According to DFT-r2SCAN, Al substituting for Si (site 1 of 6) in PdNi2Si3 in P4mm (1 in 24) has a lattice parameter a of 3.194 Å, a c lattice constant of 14.52 Å, a ⟨d⟩ from the doped site to its 10 NNs of 2.592 Å and a lattice volume change on a per-atom basis of 0.120 %.